Calculated properties

1. rhombohedral RaB2SnO6 [R-3]: hybrid DFT (HSE06) lattice constant a 5.068 angstrom, length of lattice vector c 18.04 angstrom
2. tetragonal AgCuHgGeTe4 [I-4], Ga substituting for Hg (GaHg), sublattice concentration 1/5: DFT (r2SCAN) lattice constant a 6.306 angstrom, length of lattice vector c 12.20 angstrom, mean dopant–neighbour distance over the 4 closest atoms 2.709 angstrom, volume change per atom -0.407 %
3. trigonal VWTaC3 [P3m1], Ti substituting for vanadium (Ti_V), sublattice concentration 1/4: DFT (r2SCAN) lattice constant a 3.078 angstrom, length of lattice vector c 7.525 angstrom, mean dopant–neighbour distance over the 6 closest atoms 2.158 angstrom, volume change per atom 1.157 %
4. cubic EuPt4In [F-43m], Y substituting for Eu (YEu), sublattice concentration 1/4: DFT-PBEsol lattice constant a 7.570 angstrom, mean dopant–neighbour distance over the 16 closest atoms 3.161 angstrom, volume change per atom -0.356 %
5. monoclinic WRuCu2Al6 [C2], Ni substituting for Cu (NiCu) (14-fold site), sublattice concentration 1/6: DFT (r2SCAN) lattice constant a 4.266 angstrom, length of lattice vector b 15.15 angstrom, length of lattice vector c 4.310 angstrom, mean dopant–neighbour distance over the 14 closest atoms 2.790 angstrom, volume change per atom -0.434 %
6. hexagonal GdCuGe [P63/mmc]: DFT-PBEsol lattice constant a 4.189 angstrom, length of lattice vector c 7.470 angstrom, density ρ 8.584 g cm⁻³, average nearest-neighbor distance ⟨d_NN⟩ 2.631 angstrom, minimum nearest-neighbour distance 2.419 angstrom
7. hexagonal Y3RuGa3Ge2 [P-62m]: DFT (r2SCAN) lattice constant a 6.970 angstrom, length of lattice vector c 4.213 angstrom, density ρ 6.765 g cm⁻³, average nearest-neighbor distance ⟨d_NN⟩ 2.748 angstrom, minimum nearest-neighbour distance 2.637 angstrom
8. tetragonal Mg2Pd9Au [P4/mmm], Ni substituting for Au (NiAu), sublattice concentration 1/4: DFT (r2SCAN) lattice constant a 3.923 angstrom, length of lattice vector c 11.83 angstrom, mean dopant–neighbour distance over the 12 closest atoms 2.745 angstrom, volume change per atom -0.720 %
9. tetragonal LaYPd5Ga2 [P4/mmm], Si substituting for Ga (SiGa), sublattice concentration 1/8: DFT (r2SCAN) lattice constant a 4.252 angstrom, length of lattice vector c 9.176 angstrom, mean dopant–neighbour distance over the 5 closest atoms 2.398 angstrom, volume change per atom -0.454 %
10. monoclinic In4AlPSb4 [Cm]: DFT (r2SCAN) lattice constant a 14.79 angstrom, length of lattice vector b 4.491 angstrom, length of lattice vector c 11.00 angstrom
11. rhombohedral ZnIn2TiO6 [R3]: hybrid DFT (HSE06) lattice constant a 5.306 angstrom, length of lattice vector c 14.24 angstrom
12. monoclinic InGa2AlAs4 [Pm], Ge substituting for Ga (GeGa) (site 2 of 2), sublattice concentration 1/8: DFT (r2SCAN) lattice constant a 7.139 angstrom, length of lattice vector b 4.096 angstrom, length of lattice vector c 7.074 angstrom, mean dopant–neighbour distance over the 4 closest atoms 2.523 angstrom, volume change per atom 0.992 %
13. trigonal ScAl2Si2 [P-3m1]: DFT (r2SCAN) lattice constant a 4.119 angstrom, length of lattice vector c 6.277 angstrom, density ρ 2.792 g cm⁻³, average nearest-neighbor distance ⟨d_NN⟩ 2.542 angstrom, minimum nearest-neighbour distance 2.469 angstrom
14. Pt2ZnGe2 [P-3m1]: DFT (r2SCAN) lattice constant a 4.329 angstrom, length of lattice vector c 5.173 angstrom, density ρ 11.88 g cm⁻³, average nearest-neighbor distance ⟨d_NN⟩ 2.550 angstrom, minimum nearest-neighbour distance 2.519 angstrom
15. hexagonal W2Fe3Si [P63/mmc]: DFT-PBEsol lattice constant a 4.698 angstrom, length of lattice vector c 7.555 angstrom, density ρ 12.96 g cm⁻³, average nearest-neighbor distance ⟨d_NN⟩ 2.444 angstrom, minimum nearest-neighbour distance 2.288 angstrom
16. Hf2AlN MAX phase [P63/mmc]: DFT (r2SCAN) lattice constant a 3.180 angstrom, length of lattice vector c 14.28 angstrom, density ρ 10.57 g cm⁻³, average nearest-neighbor distance ⟨d_NN⟩ 2.412 angstrom, minimum nearest-neighbour distance 2.238 angstrom
17. GdFeO3-type LaTiO3, Sr substituting for La (SrLa), sublattice concentration 1/8: DFT (r2SCAN) lattice constant a 5.577 angstrom, length of lattice vector b 7.882 angstrom, length of lattice vector c 5.563 angstrom, mean dopant–neighbour distance over the 8 closest atoms 2.671 angstrom, volume change per atom -0.474 %
18. rhombohedral ZrSHCl [R3m]: r²SCAN+D3(BJ) lattice constant a 3.495 angstrom, length of lattice vector c 19.14 angstrom
19. Ge8S3Se5 [Pm], As substituting for S (site 2 of 3), 1 in 6: r²SCAN+rVV10 lattice constant a 4.384 angstrom, length of lattice vector b 3.758 angstrom, length of lattice vector c 21.89 angstrom, mean dopant–neighbour distance over the 3 closest atoms 2.630 angstrom, volume change per atom -0.567 %
20. tetragonal Ag3Al5 [P4mm]: DFT (r2SCAN) lattice constant a 2.863 angstrom, length of lattice vector c 15.91 angstrom
21. ilmenite ZnSnO3, Te substituting for Zn (TeZn), sublattice concentration 1/8: hybrid DFT (HSE06) lattice constant a 5.365 angstrom, length of lattice vector c 14.44 angstrom, mean dopant–neighbour distance over the 6 closest atoms 2.164 angstrom, volume change per atom 5.047 %
22. Au2Ag7 [P-62m], Pt substituting for Ag (11-fold site), 1 in 21: DFT (r2SCAN) lattice constant a 8.024 angstrom, length of lattice vector c 2.813 angstrom, mean dopant–neighbour distance over the 11 closest atoms 2.823 angstrom, volume change per atom -0.454 %
23. Ca3Ni2Sn4 [C2/m], Ga substituting for Sn (9-fold site), 1 in 16: DFT (r2SCAN) lattice constant a 11.17 angstrom, length of lattice vector b 4.542 angstrom, length of lattice vector c 8.662 angstrom, avg. dopant–NN distance 2.315 angstrom, volume change per atom -1.074 %
24. triclinic La3NiCu3 [P-1], Ag substituting for Cu (AgCu) (next to 2 Cu), sublattice concentration 1/12: DFT (r2SCAN) lattice constant a 4.006 angstrom, length of lattice vector b 5.776 angstrom, length of lattice vector c 14.99 angstrom, mean dopant–neighbour distance over the 2 closest atoms 2.808 angstrom, volume change per atom 1.315 %
25. RuPtNi2Al2 [P4mm]: DFT (r2SCAN) lattice constant a 2.827 angstrom, length of lattice vector c 9.471 angstrom, density ρ 10.25 g cm⁻³, average nearest-neighbor distance ⟨d_NN⟩ 2.496 angstrom, minimum nearest-neighbour distance 2.414 angstrom
26. orthorhombic AlVO4 [Pnc2], Br substituting for O (Br_O) (next to 2 Al and 1 V), sublattice concentration 1/16: hybrid DFT (HSE06) lattice constant a 4.841 angstrom, length of lattice vector b 4.598 angstrom, length of lattice vector c 5.682 angstrom, mean dopant–neighbour distance over the 3 closest atoms 2.506 angstrom, volume change per atom 13.35 %
27. NaPSe3 [C2/m]: hybrid DFT (HSE06) lattice constant a 11.77 angstrom, length of lattice vector b 8.154 angstrom, length of lattice vector c 6.898 angstrom, density ρ 3.516 g cm⁻³, average nearest-neighbor distance ⟨d_NN⟩ 2.340 angstrom, β (conventional cell) 123.9 degrees
28. monoclinic Rb2PuO2Cl4 [C2/m], N substituting for O (NO), 25% N-doped: DFT-PBEsol lattice constant a 11.38 angstrom, length of lattice vector b 7.384 angstrom, length of lattice vector c 5.608 angstrom, avg. dopant–NN distance 1.710 angstrom, volume change per atom -1.527 %
29. orthorhombic CdZnGeO4 [Imma], Sb substituting for Zn (SbZn), sublattice concentration 1/4: DFT (r2SCAN) lattice constant a 5.983 angstrom, length of lattice vector b 6.258 angstrom, length of lattice vector c 8.966 angstrom, mean dopant–neighbour distance over the 6 closest atoms 2.267 angstrom, volume change per atom 3.803 %
30. rhombohedral TiV3O6 [R3m]: DFT (r2SCAN) lattice constant a 6.062 angstrom, length of lattice vector c 18.06 angstrom
31. hexagonal Ti2GaN [P63/mmc], vanadium substituting for Ga, sublattice concentration 1/8: DFT (r2SCAN) lattice constant a 2.989 angstrom, length of lattice vector c 13.36 angstrom, mean dopant–neighbour distance over the 12 closest atoms 2.892 angstrom, volume change per atom 0.183 %
32. cubic VCrFe2 [F-43m], Nb substituting for Cr (Nb_Cr), sublattice concentration 1/8: DFT-PBEsol lattice constant a 5.666 angstrom, mean dopant–neighbour distance over the 8 closest atoms 2.517 angstrom, volume change per atom 1.809 %